## oxygen-vacancy–fluorine complex near the interface of an amorphous HfO2 film on amorphous In3GaZn2O8, 1.2 Å into the amorphous In3GaZn2O8 from interface 1
r²SCAN results
remark: one site in one model; the defect moves or rebonds away from this site; a lower structure may be missing; not checked against measurements
binding energy relative to interstitial F 5.4 Å into amorphous In3GaZn2O8, bound positive, Fermi level at the amorphous In3GaZn2O8 valence band edge: 1.81 eV